{"compound": "Ba2PdAu6Si", "space_group": "No. 166", "method": "hybrid DFT (HSE06)", "theoretical energy band gap [eV]": 0.0}